{"formula": "OH-terminated α-cristobalite SiO2(101) with 4.9 single Si-OH groups per nm²", "case": "band of the O-H stretch of hydrogen-bonded OH bonded to Si (the lower in wavenumber of 2 such; one mode per cell) at the reacting site after the step O-H* + Hf(OMe)4 → O-Hf(OMe)3* + MeOH, supercell cross-section 1.6 nm²", "xc": "r²SCAN+rVV10", "remark": "the product may have lower forms", "mean length of the stretching bonds [Å]": 0.986, "Cartesian force constant between the bond's two atoms (along the bond) [eV/Å²]": 38.3, "hydrogen-bond length from H to O [Å]": 1.77}
{"formula": "Cl-terminated Si(100)-(2×1) (one Cl per dimer atom)", "case": "band of the Si-Cl stretch of Cl bonded to Si (mixed with the motion of the slab's own bonds; the higher in wavenumber of 2 such; one mode per cell), supercell cross-section 1.2 nm²", "xc": "rev-vdW-DF2", "mean length of the stretching bonds [Å]": 2.074}
{"formula": "β-phase Si3N4 (0001) surface with areal densities of 6.0 NH2/nm² and 6.0 NH/nm²", "case": "band of the N-C stretch of CH2 bonded to C and N (mixed with the N-C stretch of CH3 bonded to N; rock of CH3 bonded to C; 2 modes per cell) at the reacting site after the step N-H* + Hf(NEtMe)4 → N-Hf(NEtMe)3* + HNEtMe, supercell cross-section 1.5 nm²", "xc": "r²SCAN+rVV10", "remark": "the product may have lower forms", "mean length of the stretching bonds [Å]": 1.453, "Cartesian force constant between the bond's two atoms (along the bond) [eV/Å²]": 18.4, "share of the named motion in the band [%]": 22}
{"formula": "H-terminated Ge(100)-(2×1) (one H per dimer atom)", "case": "band of the antisymmetric N-C stretch of CH3 bonded to N (mixed with the skeletal bend at Ge bonded to three Ge and N; rock of CH3 bonded to N; one mode per cell) at the reacting site after the step Ge-H* + SiMe3(NMe2) → Ge-NMe2* + SiHMe3, supercell cross-section 1.3 nm²", "xc": "rev-vdW-DF2", "remark": "the product may have lower forms", "mean length of the stretching bonds [Å]": 1.457}
{"formula": "hydroxylated (-111) face of monoclinic-phase HfO2 with singly coordinated OH at 2.3 nm⁻² and bridging OH at 2.3 nm⁻²", "case": "band of the O-H stretch of OH bonded to Hf (one mode per cell) at the reacting site before the step O-H* + SiMe2(NMe2)2 → O-SiMe2(NMe2)* + HNMe2, supercell cross-section 1.3 nm²", "xc": "r²SCAN+rVV10", "mean length of the stretching bonds [Å]": 0.961, "Cartesian force constant between the bond's two atoms (along the bond) [eV/Å²]": 49.7}
{"formula": "saturated AlN(10-10) with one Al–NH2 bond per topmost Al and one N–H bond per topmost N", "case": "band of the N-H stretch of NH bonded to Al and Hf (one mode per cell) at the reacting site after the step N-H* + Hf(NMe2)4 → N-Hf(NMe2)3* + HNMe2, supercell cross-section 0.9 nm²", "xc": "r²SCAN+rVV10", "remark": "the product may have lower forms", "mean length of the stretching bonds [Å]": 1.024}
{"formula": "hydroxylated α-Al2O3(0001), with 15.3 bridging OH per nm²", "case": "band of the symmetric Si-C stretch of CH3 bonded to Si (mixed with the skeletal bend at Al bonded to six O; one mode per cell) at the reacting site after the step O-H* + SiMe3Cl → O-SiMe3* + HCl, 1.4 nm² cell", "xc": "HSE06-D3(BJ)", "remark": "the product may have lower forms", "mean length of the stretching bonds [Å]": 1.881}